zinc-blende Si$_{0.5}$Ge$_{0.5}$ (F$\bar{4}$3m), Ir atom occupying a Si lattice site (Ir$_\text{Si}$), an ordered alloy, charge 0, spin 1/2, about C3v symmetry, nucleus: Si with 4 Ge at 2.39 to 2.40 Å, 4.03 Å from the atom with the most spin, mean of 3 alike by HSE06 hybrid DFT (remark: the isotropic part lacks core polarization) -> smallest-magnitude principal value of the ²⁹Si hyperfine tensor -39.2 MHz, ²⁹Si A-tensor principal component of second-largest magnitude -40.4 MHz, silicon-29 hyperfine interaction along the principal axis of strongest coupling -56.3 MHz
4H-carborundum, Ga–C defect pair (Ga$_\text{Si}$–C$_\text{Si}$), 4H polytype, charge 0, spin 1/2, on the hexagonal site of Si and the quasi-cubic site of Si, about Cs symmetry, nucleus: Si with 4 C at 1.87 to 1.93 Å, 1.93 Å from the atom with the most spin, mean of 2 alike by HSE06 hybrid DFT (remark: the isotropic part lacks core polarization) -> smallest-magnitude principal value of the ²⁹Si hyperfine tensor 23.8 MHz, ²⁹Si A-tensor principal component of second-largest magnitude 26.6 MHz, silicon-29 hyperfine interaction along the principal axis of strongest coupling 28.2 MHz
diamond cubic Si (Fd-3m), Ag on Si's site next to interstitial H, charge 0, spin 1, about C3v symmetry, nucleus: Si with 4 Si at 2.35 to 2.36 Å, 5.8 Å from the atom with the most spin, mean of 6 alike by HSE06 hybrid DFT (remark: not fully relaxed; the isotropic part lacks core polarization) -> smallest-magnitude principal value of the ²⁹Si hyperfine tensor -2.90 MHz, ²⁹Si A-tensor principal component of second-largest magnitude -3.02 MHz, silicon-29 hyperfine interaction along the principal axis of strongest coupling -6.00 MHz
HfSiO4 (I41/amd), Cu on Hf's site, charge -2, spin 1/2, about C2v symmetry, nucleus: Si with 4 O at 1.61 to 1.64 Å, 3.58 Å from the atom with the most spin, mean of 2 alike by HSE06 hybrid DFT (remark: the isotropic part lacks core polarization) -> smallest-magnitude principal value of the ²⁹Si hyperfine tensor -5.33 MHz, ²⁹Si A-tensor principal component of second-largest magnitude -5.43 MHz, silicon-29 hyperfine interaction along the principal axis of strongest coupling -8.19 MHz
Si$_2$N$_2$O (disilicon dinitride oxide) (Cmc2$_1$), vanadium atom occupying a Si lattice site, charge 0, spin 1/2, about C1 symmetry, nucleus: Si with 1 O at 1.62 Å and 3 N at 1.72 Å, 3.03 Å from the atom with the most spin, mean of 2 alike by HSE06 hybrid DFT (remark: the isotropic part lacks core polarization) -> smallest-magnitude principal value of the ²⁹Si hyperfine tensor -25.8 MHz, ²⁹Si A-tensor principal component of second-largest magnitude -26.2 MHz, silicon-29 hyperfine interaction along the principal axis of strongest coupling -31.7 MHz